crystal  system  functional  remark  result
CH$_2$C(O)O adsorbate on Ni(111)  -  rev-vdW-DF2  -  shortest bond from adsorbate C to surface Ni 2.05 Å; shortest bond from adsorbate O to surface Ni 1.95 Å; longest C-H bond length within the adsorbate 1.10 Å; C-C bond length within the adsorbate 1.45 Å; longest C-O bond length within the adsorbate 1.36 Å
the gas-phase reaction SiI4 → SiI2 + I2  -  CCSD(T)//PBE0-D3(BJ)  not checked against measurements  reaction enthalpy at 298 K 277.8 kJ/mol
clean TiN(100)  inhibitor layer of butanal (bound by butanal → C4H7O* + ½ H2), 1.78 nm² cell  optB88-vdW//r2SCAN+rVV10  r2SCAN+rVV10 missed its lab check on layers' densities and losses  saturation coverage (until sites run out or further molecules gain over 0.7 eV less than the first) 5.6 molecules per nm²
hydroxylated m-HfO$_2$($\bar{1}$11) with terminal and bridging OH coverages of 2.3 and 2.3 nm⁻²  C atom (in C12H14Hf; bonded to 3 C and Hf; C-C 1.41 to 1.49 Å, C-Hf 2.61 Å) of the adsorbed product of the step O-H* + O-Hf(MeCp)2(OMe)* → (O)2Hf(MeCp)2* + MeOH (earlier: Hf(MeCp)2Me(OMe) binds at O-H and loses Me as CH4), coverage 0.76 per nm²  HSE06 ΔSCF on r2SCAN+rVV10 geometries  not checked against measurements; the product may have lower forms  core-level C 1s binding-energy shift (relative to C bonded to 3 C and Hf in gaseous Hf(MeCp)2Me(OMe)) 0.16 eV